DFT results

Within hybrid DFT (HSE06), RbYbSe2 in R-3m (remark: 4f levels left out) is found to have a theoretical smallest direct gap of 3.612 eV.